DFT results

crystal & system & functional & remark & ΔE relative to the ferromagnetic (FM) start [meV per Ni atom] \\
\hline
CuAu-type NiPt & spins antiparallel between neighbouring (001) planes & DFT-PBE & doubtful: it includes the strain energy of another functional's geometry & 52.18 \\
Ni & spins antiparallel between neighbouring (111) planes & DFT-PBE & doubtful: it includes the strain energy of another functional's geometry & 58.90 \\